First-principles data

bare Mo(110) surface, surface Mo atom (bonded to 10 Mo, and to Cl of the adsorbate; 0.1 Å above the adsorbate-free surface's top heavy atom; one of 3 alike) beside intact adsorbed SiCl4, coverage 0.89 per nm² / RPBE ΔSCF on r2SCAN+rVV10 geometries (remark: its lab check passed, but had no case like this; at best metastable, as a reacted form is lower) / Mo 3d5/2 binding energy (referenced to the Fermi level, calibrated to one measured line): 227.71 eV / Mo 3d5/2 chemical shift referenced to the substrate's own Mo 3d5/2 line: -0.18 eV